{"compound": "hafnium zirconium titanium germanide Hf3ZrTi2Ge3", "space_group": "Amm2, orthorhombic", "method": "rVV10", "remark": "doubtful: it includes the strain energy of another functional's geometry", "ΔH_mix relative to HfTiGe (P-62m) and HfZrGe (P-62m) [meV atom⁻¹]": 12.50}